Calculated properties

When Cu3NbS4 (100) deposited on Cu2ZnSnS4 (001) is calculated with r2SCAN+rVV10 with HSE06 band edges, the valence band discontinuity ΔEv (positive if higher in Cu3NbS4) is -1.15 eV and the conduction band discontinuity ΔEc (positive if higher in Cu3NbS4) is 0.0999 eV.

We ran r2SCAN+rVV10 with HSE06 band edges on Fm-3m PbSe(100) on R-3m GeSb2Te4(0001), fit 2 and found that its valence band discontinuity ΔEv (positive if higher in PbSe) is 0.111 eV and its conduction band discontinuity ΔEc (positive if higher in PbSe) is 0.194 eV.

When Pb3O4 (100) deposited on BaSnO3 (110) is calculated with r2SCAN+rVV10 with HSE06 band edges, the valence band discontinuity ΔEv (positive if higher in Pb3O4) is 1.19 eV and the conduction band discontinuity ΔEc (positive if higher in Pb3O4) is 0.349 eV.

We ran r2SCAN+rVV10 with HSE06 band edges on PbS (100) deposited on GaGeTe (0001), lattice match 2 and found that its valence band discontinuity ΔEv (positive if higher in PbS) is 0.301 eV and its conduction band discontinuity ΔEc (positive if higher in PbS) is -0.0594 eV.

We ran r2SCAN+rVV10 with HSE06 band edges on PbO (100) deposited on BP (110) and found that its valence band discontinuity ΔEv (positive if higher in PbO) is 0.226 eV and its conduction band discontinuity ΔEc (positive if higher in PbO) is 1.18 eV.

When cubic CdSe (110) deposited on Cu2O (110) is calculated with r2SCAN+rVV10 with HSE06 band edges, the valence band discontinuity ΔEv (positive if higher in CdSe) is -0.378 eV and the conduction band discontinuity ΔEc (positive if higher in CdSe) is -0.940 eV.

We ran r2SCAN+rVV10 with HSE06 band edges on SrZrN2 (10-14) deposited on cubic GeTe (110) and found that its valence band discontinuity ΔEv (positive if higher in SrZrN2) is -1.26 eV and its conduction band discontinuity ΔEc (positive if higher in SrZrN2) is -0.398 eV.

When CaMnO3 (010) deposited on Mg2Si (111) is calculated with r2SCAN+rVV10 with HSE06 band edges, the valence band discontinuity ΔEv (positive if higher in CaMnO3) is -1.77 eV and the conduction band discontinuity ΔEc (positive if higher in CaMnO3) is -0.398 eV.

When Ba4Sb2O (001) deposited on rhombohedral Al2O3 (11-23) is calculated with r2SCAN+rVV10 with HSE06 band edges, the valence band discontinuity ΔEv (positive if higher in Ba4Sb2O) is 4.40 eV and the conduction band discontinuity ΔEc (positive if higher in Ba4Sb2O) is -2.84 eV.

When ZnGeN2 (100) deposited on hexagonal BN (0001) is calculated with r2SCAN+rVV10 with HSE06 band edges, the valence band discontinuity ΔEv (positive if higher in ZnGeN2) is 0.121 eV and the conduction band discontinuity ΔEc (positive if higher in ZnGeN2) is -2.13 eV.

When CaCd2Sb2 (10-11) deposited on SnO2 (101), lattice match 2 is calculated with r2SCAN+rVV10 with HSE06 band edges, the valence band discontinuity ΔEv (positive if higher in CaCd2Sb2) is 3.05 eV and the conduction band discontinuity ΔEc (positive if higher in CaCd2Sb2) is 0.775 eV.

We ran r2SCAN+rVV10 with HSE06 band edges on GdGaO3 (001) deposited on Si (110) (remark: 4f levels left out) and found that its valence band discontinuity ΔEv (positive if higher in GdGaO3) is -3.86 eV and its conduction band discontinuity ΔEc (positive if higher in GdGaO3) is 0.847 eV.

We ran r2SCAN+rVV10 with HSE06 band edges on XeF4 (100) deposited on ZnO (0001)A and found that its valence band discontinuity ΔEv (positive if higher in XeF4) is -1.27 eV and its conduction band discontinuity ΔEc (positive if higher in XeF4) is 0.854 eV.

When Sb2S3 (100) deposited on BaWO4 (001) is calculated with r2SCAN+rVV10 with HSE06 band edges, the valence band discontinuity ΔEv (positive if higher in Sb2S3) is 2.44 eV and the conduction band discontinuity ΔEc (positive if higher in Sb2S3) is -1.99 eV.

We ran r2SCAN+rVV10 with HSE06 band edges on RbLuS2 (10-14) deposited on trigonal SiO2 (10-10) and found that its valence band discontinuity ΔEv (positive if higher in RbLuS2) is 2.81 eV and its conduction band discontinuity ΔEc (positive if higher in RbLuS2) is -1.82 eV.

We ran r2SCAN+rVV10 with HSE06 band edges on Hg2GeSe4 (001) deposited on ZnSe (100) and found that its valence band discontinuity ΔEv (positive if higher in Hg2GeSe4) is -0.528 eV and its conduction band discontinuity ΔEc (positive if higher in Hg2GeSe4) is -1.75 eV.

We ran r2SCAN+rVV10 with HSE06 band edges on NaH (100) deposited on cubic PbTiO3 (100) and found that its valence band discontinuity ΔEv (positive if higher in NaH) is -0.836 eV and its conduction band discontinuity ΔEc (positive if higher in NaH) is 1.35 eV.

When P63mc BeO(10-10) on I41/amd TaBO4(110) is calculated with r2SCAN+rVV10 with HSE06 band edges, the valence band discontinuity ΔEv (positive if higher in BeO) is 2.11 eV and the conduction band discontinuity ΔEc (positive if higher in BeO) is 6.41 eV.

We ran r2SCAN+rVV10 with HSE06 band edges on P63/mmc GaSe(0001) on I-42d CuGaS2(101) and found that its valence band discontinuity ΔEv (positive if higher in GaSe) is 0.405 eV and its conduction band discontinuity ΔEc (positive if higher in GaSe) is 0.0149 eV.

When Ag2O (110) deposited on ZnSe (110) is calculated with r2SCAN+rVV10 with HSE06 band edges, the valence band discontinuity ΔEv (positive if higher in Ag2O) is 0.0468 eV and the conduction band discontinuity ΔEc (positive if higher in Ag2O) is -1.26 eV.

When hexagonal MoTe2 (0001) deposited on BaSnF6 (11-20) is calculated with r2SCAN+rVV10 with HSE06 band edges, the valence band discontinuity ΔEv (positive if higher in MoTe2) is 5.81 eV and the conduction band discontinuity ΔEc (positive if higher in MoTe2) is -0.732 eV.

We ran r2SCAN+rVV10 with HSE06 band edges on InAs (110) deposited on ScNbO4 (110), lattice match 2 and found that its valence band discontinuity ΔEv (positive if higher in InAs) is 3.23 eV and its conduction band discontinuity ΔEc (positive if higher in InAs) is -1.62 eV.

When RbHoSe2 (0001) deposited on NaInSe2 (01-12), lattice match 2 is calculated with r2SCAN+rVV10 with HSE06 band edges (remark: 4f levels left out), the valence band discontinuity ΔEv (positive if higher in RbHoSe2) is 1.77 eV and the conduction band discontinuity ΔEc (positive if higher in RbHoSe2) is 2.56 eV.

We ran r2SCAN+rVV10 with HSE06 band edges on Sr3GeO (010) deposited on ScNbO4 (010) and found that its valence band discontinuity ΔEv (positive if higher in Sr3GeO) is 4.73 eV and its conduction band discontinuity ΔEc (positive if higher in Sr3GeO) is 0.250 eV.